DFT results

Crystal, Space group, System, Theory, Remark, γ_surf [J m⁻²]
monoclinic Rh2Al9 (001) surface, #14, slab thickness = 8.6 Å, SevenNet-0 (machine-learned potential), -, 1.02
orthorhombic tantalum(V) oxide (010) surface, #59, slab thickness = 13.0 Å, DFT-PBE, -, 0.67
MgCdZn3S5, R3m, "(11-20) surface, 3.8 Å film", DFT (LDA), -, 0.50
CaMn2PAs, P3m1, "(11-20) surface, 3.7 Å film", DFT-r2SCAN, doubtful: it includes the strain energy of another functional's geometry, 0.84
L10 NiFe, P4/mmm, "(110) surface, 3.5 Å film", DFT-r2SCAN, -, 2.52
orthorhombic WGeSi (100) surface, #65, slab thickness = 9.3 Å, DFT-PBEsol, doubtful: it includes the strain energy of another functional's geometry, 2.17
orthorhombic Na2LiGaAs2 (110) surface, #64, slab thickness = 13.9 Å, DFT-PBEsol, doubtful: it includes the strain energy of another functional's geometry, 0.56
trigonal GaAlNAs (11-20) surface, #156, slab thickness = 3.6 Å, DFT-r2SCAN, doubtful: it includes the strain energy of another functional's geometry, 0.21